Simulation summary

## TaNi₇ (P6̄m2, #187)
HSE06 results
remark: without LO-TO splitting
ω_max(Γ): 291 cm-1